| Crystal | Space group | Functional | Density [g/cm³] |
|---|---|---|---|
| CaLaCuGaO5 | Cm | r2SCAN | 5.56 |